LDA gives CrAlZr$_6$O$_2$ [#38] (remark: doubtful: it includes the strain energy of another functional's geometry) a formation energy referenced to the Cmcm phases of Zr$_3$AlO and Zr$_3$CrO of 7.471 meV/atom.